{"compound": "SbNS2F6", "space_group": "C2/m, #12", "system": "at 1 GPa", "method": "DD-PBE0", "calculated energy band gap [eV]": 4.95}
{"compound": "InAlO3", "space_group": "R3c, #161", "method": "DFT-LDA", "calculated energy band gap [eV]": 2.43}